DFT results

The band of the rock of CH3 bonded to O (2 modes per cell) at the reacting site after the step O-H* + Hf(MeCp)2Me(OMe) → O-Hf(MeCp)Me(OMe)* + MeCpH on α-cristobalite SiO2(101) with 4.9 single silanols per nm² (1.6 nm² cell) was studied in r²SCAN+rVV10 (remark: such values missed their lab check in r2SCAN+rVV10; the product may have lower forms), where its lowest harmonic normal-mode frequency within the band equals 1172 cm⁻¹ and its position of the band's highest-lying mode in the harmonic approximation equals 1184 cm⁻¹.